Computed values

Calculations on cubic FeCaH3 (space group Pm-3m) with DFT-r2SCAN yield a theoretical density of 3.85 g/cm3, an energy of cohesion of 3.10 eV per atom and a N(E_F) of 0.134 per eV per atom.

Calculations on tetragonal CdTl2GeTe4 (space group I-42m) with r2SCAN, of the electrons alone, at long wavelengths yield a birefringence magnitude of 0.088 and a refractive index of 3.460.